{"compound": "ordered Sr₀.₅Ca₀.₅Bi₂", "space_group": "Pm, #6", "method": "r2SCAN+rVV10", "width of the hyperbolic frequency range [eV]": 0.63, "average interband ε₂ between 800 and 2500 nm": 28}
{"compound": "Nb3S", "space_group": "I-42m", "method": "r2SCAN", "width of the hyperbolic frequency range [eV]": 0.00, "average interband ε₂ between 800 and 2500 nm": 59}
{"compound": "Fe4CuZn4", "space_group": "I4/mmm", "method": "r2SCAN", "width of the hyperbolic frequency range [eV]": 0.00, "average interband ε₂ between 800 and 2500 nm": 23}
{"compound": "Ga₃In₃Mg", "space_group": "R-3, #148", "method": "r2SCAN", "width of the hyperbolic frequency range [eV]": 0.00, "average interband ε₂ between 800 and 2500 nm": 106}
{"compound": "P₂Rh₄Y", "space_group": "P4₂/mnm, #136", "method": "r2SCAN", "width of the hyperbolic frequency range [eV]": 0.00, "average interband ε₂ between 800 and 2500 nm": 37}
{"compound": "Co2Ni2Ga", "space_group": "R-3m", "method": "r2SCAN", "width of the hyperbolic frequency range [eV]": 0.00, "average interband ε₂ between 800 and 2500 nm": 51}
{"compound": "CuPdSrZn₂", "space_group": "Imm2, #44", "method": "r2SCAN", "width of the hyperbolic frequency range [eV]": 0.00, "average interband ε₂ between 800 and 2500 nm": 34}
{"compound": "Mg2Pt2Sn", "space_group": "Immm", "method": "r2SCAN", "width of the hyperbolic frequency range [eV]": 0.00, "average interband ε₂ between 800 and 2500 nm": 14}
{"compound": "AgAl₃Y", "space_group": "I4mm, #107", "method": "r2SCAN", "width of the hyperbolic frequency range [eV]": 0.13, "average interband ε₂ between 800 and 2500 nm": 37}
{"compound": "AgIrLa₂Mg₄", "space_group": "Amm2, #38", "method": "r2SCAN", "width of the hyperbolic frequency range [eV]": 0.00, "average interband ε₂ between 800 and 2500 nm": 35}
{"compound": "Zr3Fe", "space_group": "C2/m", "method": "r2SCAN", "width of the hyperbolic frequency range [eV]": 0.00, "average interband ε₂ between 800 and 2500 nm": 49}
{"compound": "AgAl₄Au₃Ba₂", "space_group": "P-4m2, #115", "method": "r2SCAN", "width of the hyperbolic frequency range [eV]": 0.00, "average interband ε₂ between 800 and 2500 nm": 41}